Calculated properties

Al2InP3 (Cmc21), -1.5% biaxial strain parallel to (001) | GGA-PBE (remark: doubtful: the k-points may have missed a band edge, or a crossing of bands) | mean electron mass: 0.34 m_e
O2PbSn (P4mm) | rev-vdW-DF2 | mean electron mass: 0.29 m_e
Ba3ZrTi2O9 (Pmm2), at 2.5 GPa | GGA-PBEsol | mean electron mass: 0.71 m_e
ordered Sn0.5Ge0.5Se (Pmn21) | SCAN | mean electron mass: 0.22 m_e
AlLa2O6Y (C2/m) | LDA | mean electron mass: 1.20 m_e
cubic K3Sb, pressurized to 4 GPa | GGA-PBE | mean electron mass: 0.16 m_e
Mg3ZnO4 (Pm-3m), +2.25% shear strain between [001] and [110] | r²SCAN | mean electron mass: 0.30 m_e
O6Sn2TiZr (Pmm2) | r²SCAN (remark: doubtful) | mean electron mass: 1.47 m_e